Calculated properties

TaPt2 (space group Immm) by DFT (r2SCAN) => bulk modulus 276 GPa
LuSc3Al8 (space group #160) by DFT (r2SCAN) => bulk modulus 94 GPa
SnTe (space group Pnma) by DFT (r2SCAN) => bulk modulus 19 GPa; vs experiment: SnTe (rock-salt, Fm-3m): bulk modulus 42 GPa
Y2AlO4I (space group #57) by r2SCAN+rVV10 => bulk modulus 124 GPa